Computed values

Calculations on Co2Ni3Ir (Cmmm) with DFT-r2SCAN yield an imaginary dielectric function ε_2 (interband only) at 3 eV of 17 and an imaginary dielectric function ε_2 (interband only) at 5 eV of 5.0.